DFT results

YSc3AlInN6 in Pmm2 / RPBE (remark: doubtful: it includes the strain energy of another functional's geometry) / energy of mixing from YSc3In2N6 and YSc3Al2N6 in the Pmm2 structure 40.97 meV/atom